First-principles data

| Compound | Space group | System | Method | Remark | Result |
|---|---|---|---|---|---|
| aqueous cleavage of the Si-N bond of SiCl(OH)2-NHSiH3 (a cluster model of nitride with leftover Cl) by F⁻ | - | 3 added explicit waters, c(etchant) = 1 mol/L, along the associative path | ωB97M-V/SMD//B3LYP-D4 | this method missed its lab check; the change with temperature is unreliable; ωB97M-V's Si-N barriers are far below those from measured etch rates | decadic logarithm of the Eyring–Polanyi rate per bond in s⁻¹ at 80 °C with etchant at 1 mol dm⁻³ 1.0 |
| Langmuir–Hinshelwood step cyclo[C(CH3)(O)CHCCHCH](a) + O(a) → cyclo[C(CH3)(O)CHCCCH](a) + OH(a) over Rh(100) | - | - | harmonic transition-state theory on RPBE//rev-vdW-DF2 | - | log10 of the forward rate constant in s⁻¹ at 200 °C, per site at unit coverages 0.9; log10 of the forward rate constant in s⁻¹ at 300 °C, per site at unit coverages 3.0; log10 of the forward rate constant in s⁻¹ at 400 °C, per site at unit coverages 4.4; lg(k_rev/s⁻¹) at 300 °C, site-normalised, unit coverages 3.2 |
| MgO | Fm-3m | Li on Mg's site next to Li on Mg's site, charge -1, spin 1/2, about C2v symmetry, nucleus: O with 6 Mg at 2.10 to 2.17 Å, 2.78 Å from the atom with the most spin | HSE06 | HSE06, which gave the structure, may spread the hole too far | ¹⁷O Fermi contact term -12.7 MHz; axial component of the ¹⁷O hyperfine tensor, (A∥ − A_iso)/2 -18.0 MHz; CQ(¹⁷O) -2.25 MHz; electric field gradient asymmetry parameter 0.21; Voronoi spin population of the atom 0.105 electrons; s-orbital spin population in the atom's PAW sphere 0.002 electrons |
| GaN(10-10) terminated by Ga–NH2 and N–H groups (one per surface Ga and N, respectively) | - | reaction N-Ga(NMe2)2* + NH3 → N-Ga(NH2)(NMe2)* + HNMe2 (co-reactant's ligand exchange; following N-H* + Ga(NMe2)3 → N-Ga(NMe2)2* + HNMe2; the grafted Ga is bonded to one NH and one NH2 of the surface), 0.99 nm² surface cell | HSE06-D3(BJ)//r2SCAN+rVV10 | r2SCAN+rVV10 missed its lab check on barriers; a higher saddle may lie on the way; the path ends above the lowest product, and the step's own rise may be far lower | overall Ea (max. rise from any state to a later state, incl. desorption) 1.47 eV |
| macedonite (PbTiO3) | - | gold replacing titanium (Au_Ti) | G0W0@r2SCAN + r2SCAN relaxation energies | spin-orbit coupling matters here, and is left out; less sure for a partly filled d or f shell; a charge may not be stable; the host's gap is unsure; not converged with the cell's size; not checked against measurements | (+/0) CTL above the VBM 0.55 eV; (0/-) CTL above the VBM 0.39 eV |
| TaN | P-6m2 | Be migration by the vacancy mechanism, on Ta's site, paired with a vacancy of Ta | optB86b-vdW on r2SCAN geometries | not checked against measurements; a structure wasn't relaxed in its final electronic state; activation energies built on it missed their lab check | energy barrier for migration parallel to [001] 2.96 eV; upper bound on the migration barrier for three-dimensional diffusion 3.44 eV; energy of the highest solute–vacancy exchange transition state above the lowest-energy solute–vacancy pair 2.96 eV |
| IrO2 (iridium oxide) | P4_2/mnm | molybdenum diffusion via vacancies, Ir-site substitutional–vacancy pair, vacancy also on the Ir site | r²SCAN | - | net Bader charge of the Mo atom in the transition state 2.71 e; m_Mo at the TS 0.01 μ_B; relaxation volume at the saddle point 5.2 Å³; shortest Mo-O interatomic distance at the saddle point 1.77 Å |
| a-GaZnO (Ga:Zn = 1:5) | - | H atom (of a hydroxyl; nearest O at 0.975 and 2.38 Å; its O has Zn at 2.00 Å (which has 4 O), Zn at 2.01 Å (4 O), Zn at 2.04 Å (4 O)) at interstitial H (charge -1; as a hydroxyl; nearest metals Zn at 2.2 Å, Zn at 2.4 Å, Zn at 2.4 Å, Zn at 2.4 Å and Zn at 2.8 Å) | HSE06 on r2SCAN geometries | such values missed their lab check, which had only other elements; a learned potential made the glass; it may ionize in a larger cell; metals trap two of the electrons, and in HSE06 such forms are almost never as stable as charge +1; includes a lasting rearrangement of the glass | NQCC C_Q for ²H 0.273 MHz; quadrupolar asymmetry parameter ηQ 0.04 |
| amorphous Ga2O3 | - | O atom (bonded to 3 Ga; 3.11 Å from the defect) at an O vacancy (charge 0; the missing O was bonded to 2 Ga; nearest metals Ga at 1.4 Å, Ga at 1.6 Å, Ga at 2.7 Å, Ga at 3.6 Å and Ga at 3.6 Å) | r²SCAN | such values missed their lab check; a learned potential made the glass | oxygen-17 quadrupolar coupling C_Q 5.65 MHz; quadrupolar asymmetry parameter ηQ 0.26 |
| 4H-SiC | P6_3mc | chlorine replacing carbon next to vanadium replacing silicon, 4H polytype, charge +1, spin 3/2, on the quasi-cubic site of C and the quasi-cubic site of Si, about Cs symmetry, nucleus: C with 4 Si at 1.86 to 1.89 Å, 6.65 Å from the atom with the most spin, mean of 2 alike | PBEsol on HSE06 geometries | - | A_iso(¹³C) 12.5 MHz; dipolar part of the ¹³C hyperfine interaction, (A∥ − A_iso)/2 0.35 MHz; Voronoi spin population of the atom 0.015 electrons |
| GaP (gallium phosphide) | - | chromium replacing gallium (Cr_Ga), q = -1, S = 4/2, without phonon–carrier scattering, n_def = 1×10²⁰ cm⁻³ | PBEsol (partly with r2SCAN force constants) + T-matrix and Boltzmann transport | the same calculation in r2SCAN missed its lab check on dopants that give free carriers; the defect's scattering is probably a little low; leaves out scattering by the defect's spin or reorientation; rough, as its electronic state depends on the k-points; sensitive to a small gap between the defect's levels | 200 K lattice thermal conductivity 26.9 W/m·K; 400 K lattice thermal conductivity 17.5 W/m·K; 600 K lattice thermal conductivity 13.3 W/m·K |
| Mo | Im-3m | pair of Ru atoms, each substituting for Mo,, periodic simulation cell of 108 sites | r²SCAN | not checked against measurements; only an order of magnitude, with no vibrational entropy | equilibrium log₁₀[c_pair/(c1 c2)] in dilute solution at 100 °C (c1 and c2 for unpaired atoms, all concentrations per host atom) 2.3; equilibrium log₁₀[c_pair/(c1 c2)] in dilute solution at 400 °C (c1 and c2 for unpaired atoms, all concentrations per host atom) 1.6 |